formula  space group  case  theory  remark  result  lab value
Ag3VTe4  No. 215  -1% biaxial strain in the (110) plane  hybrid DFT (HSE06)  -  density 5.420 g/cm³; mean distance to the nearest neighbour 2.635 Å; shortest distance from Ag to its first shell of neighbours 2.731 Å; longest distance from Ag to its first shell of neighbours 2.740 Å; strain normal to the (110) plane 0.957 %  -
BaCaO2  P4/mmm  -  hybrid DFT (HSE06)  -  density 4.842 g/cm³; mean distance to the nearest neighbour 2.611 Å; lattice constant a 3.708 Å; lattice constant c 5.223 Å; mean distance from the Ba site to its 6 nearest neighbours 2.618 Å  -
Rb3AgI4  Cmmm  -  DFT (r2SCAN)  -  density 3.973 g/cm³; mean distance to the nearest neighbour 3.280 Å; lattice constant a 9.969 Å; lattice constant b 14.05 Å; lattice constant c 5.204 Å; mean distance from the Ag site to its 6 nearest neighbours 3.318 Å  -
Ga2AsBi  No. 122  -  DFT (r2SCAN)  -  density 6.514 g/cm³; mean distance to the nearest neighbour 2.542 Å; lattice constant a 6.016 Å; lattice constant c 11.93 Å; mean distance from As to its 4 nearest neighbours 2.481 Å  -
Mo2AuC  No. 166  -  DFT (r2SCAN)  -  density 11.92 g/cm³; mean distance to the nearest neighbour 2.295 Å; lattice constant a 3.094 Å; lattice constant c 20.22 Å; mean distance from the Mo site to its 3 nearest neighbours 2.097 Å  -
ZnAlPS  R3m  -  DFT (r2SCAN)  -  density 3.220 g/cm³; mean distance to the nearest neighbour 2.320 Å; lattice constant a 3.846 Å; lattice constant c 18.77 Å; mean distance from the Al site to its 4 nearest neighbours 2.336 Å  -
ScIr2Pb  No. 225  -  DFT (r2SCAN)  -  density 15.08 g/cm³; mean distance to the nearest neighbour 2.834 Å; lattice constant a 6.545 Å; mean distance from the Ir site to its 8 nearest neighbours 2.834 Å  -
Sn2Te  P63/mmc  -  DFT (r2SCAN)  -  density 6.623 g/cm³; mean distance to the nearest neighbour 3.143 Å; lattice constant a 4.908 Å; lattice constant c 8.774 Å; mean distance from the Sn site to its 7 nearest neighbours 3.164 Å  -
HfCo3B  Pm-3m  -  DFT (r2SCAN)  -  density 10.89 g/cm³; mean distance to the nearest neighbour 2.069 Å; lattice constant a 3.822 Å; mean distance from the Co site to its 2 nearest neighbours 1.911 Å  -
NbCu3  I4/mmm  -  DFT (r2SCAN)  -  density 8.962 g/cm³; mean distance to the nearest neighbour 2.574 Å; lattice constant a 4.204 Å; lattice constant c 5.945 Å; mean distance from the Cu site to its 12 nearest neighbours 2.707 Å  -
TaSi5C6  No. 156  -  DFT (r2SCAN)  -  density 4.944 g/cm³; mean distance to the nearest neighbour 1.908 Å; lattice constant a 3.127 Å; lattice constant c 15.60 Å; mean distance from the Ta site to its 4 nearest neighbours 2.064 Å  -
Ca2Al2S5  Ima2  -  DFT (r2SCAN)  -  density 2.569 g/cm³; mean distance to the nearest neighbour 2.400 Å; lattice constant a 16.80 Å; lattice constant b 6.914 Å; lattice constant c 6.552 Å; mean distance from the S site to its first shell of neighbours 2.340 Å  -
BaSr3Sn2S8  C2  -  hybrid DFT (HSE06)  -  density 3.687 g/cm³; mean distance to the nearest neighbour 2.554 Å; lattice constant a 10.55 Å; lattice constant b 7.262 Å; lattice constant c 10.51 Å; β of the conventional cell 90.33 °  -
TaMoRhPt  Pmmm  -  DFT (PBEsol)  -  density 15.84 g/cm³; mean distance to the nearest neighbour 2.751 Å; lattice constant a 3.886 Å; lattice constant b 3.897 Å; lattice constant c 3.979 Å; mean distance from the Rh site to its 12 nearest neighbours 2.772 Å  -
MgYAlGe2  P3m1  -  DFT (r2SCAN)  -  density 4.356 g/cm³; mean distance to the nearest neighbour 2.677 Å; lattice constant a 4.264 Å; lattice constant c 6.911 Å; mean distance from the Al site to its 4 nearest neighbours 2.622 Å  -
V5Mo  P4/mmm  -  DFT (r2SCAN)  -  density 7.130 g/cm³; mean distance to the nearest neighbour 2.599 Å; lattice constant a 3.014 Å; lattice constant c 8.993 Å; mean distance from the V site to its first shell of neighbours 2.697 Å  -
magnesium orthotitanate (Mg2TiO4)  No. 164  -  DFT (r2SCAN)  -  density 3.363 g/cm³; mean distance to the nearest neighbour 1.886 Å; lattice constant a 6.000 Å; lattice constant c 5.083 Å; mean distance from the Ti site to its 4 nearest neighbours 1.823 Å  Mg2TiO4 (Fd-3m): density = 3.52 g/cm³ (293 K)
RhCuAs  No. 216  -  DFT (PBEsol)  -  density 8.904 g/cm³; mean distance to the nearest neighbour 2.445 Å; lattice constant a 5.647 Å; mean distance from the Cu site to its 4 nearest neighbours 2.445 Å  -
Cd2AgAlTe4  I-42m  -  DFT (r2SCAN)  -  density 5.485 g/cm³; mean distance to the nearest neighbour 2.707 Å; lattice constant a 6.465 Å; lattice constant c 12.61 Å; mean distance from the Cd site to its 4 nearest neighbours 2.834 Å  -
ZnZrO3  R-3  -  DFT (r2SCAN)  -  density 5.829 g/cm³; mean distance to the nearest neighbour 2.039 Å; lattice constant a 5.364 Å; lattice constant c 14.03 Å; mean distance from the Zr site to its 6 nearest neighbours 2.113 Å  -
Sr2GaAuN  P4/mmm  -  DFT (r2SCAN)  -  density 6.717 g/cm³; mean distance to the nearest neighbour 2.528 Å; lattice constant a 5.290 Å; lattice constant c 4.027 Å; mean distance from the Ga site to its 2 nearest neighbours 2.014 Å  -
Ta2CoIr3  No. 166  -  DFT (PBEsol)  -  density 18.68 g/cm³; mean distance to the nearest neighbour 2.582 Å; lattice constant a 5.114 Å; lattice constant c 11.74 Å; mean distance from the Ta site to its 16 nearest neighbours 2.970 Å  -
Sr2K2NiO2Te2  No. 139  -  DFT (r2SCAN)  not the ground state  density 4.687 g/cm³; mean distance to the nearest neighbour 2.693 Å; lattice constant a 4.320 Å; lattice constant c 22.76 Å; mean distance from the Te site to its 9 nearest neighbours 3.368 Å  -
Ba2N2I  C2/c  -  DFT (r2SCAN)  -  density 5.225 g/cm³; mean distance to the nearest neighbour 2.258 Å; lattice constant a 16.82 Å; lattice constant b 4.467 Å; lattice constant c 7.389 Å; β of the conventional cell 100.4 °  -